DFT results

compound	symmetry	system	method	remark	mean change in bond length on relaxing from the ideal cut [%]	largest distance between nuclei across the wire [Å]
Cu₃Al	#59	free-standing 0.49 nm diameter [010] nanowire, stoichiometry Al₂Cu₆, 8 atoms per cell along the wire, b longer than a	DFT-r2SCAN	magnetic here, unlike the bulk, perhaps spuriously	-1.6	3.0